Ti3ScN4 (Cmmm) / G0W0@r2SCAN / excited-electron lifetime at 2 eV from one-shot GW 2.5 fs / single-shot GW inelastic MFP of excited electrons at 2 eV 0.5 nm / single-shot GW inelastic MFP of excited electrons at 5 eV 0.3 nm / G0W0 hole lifetime at 2 eV 4.8 fs / hole IMFP at 2 eV (G0W0) 3.38 nm
epsilon-InAu3 / G0W0@r2SCAN / excited-electron lifetime at 2 eV from one-shot GW 19.9 fs / single-shot GW inelastic MFP of excited electrons at 2 eV 20.7 nm / single-shot GW inelastic MFP of excited electrons at 5 eV 4.5 nm / G0W0 hole lifetime at 2 eV 15.3 fs / hole IMFP at 2 eV (G0W0) 12.7 nm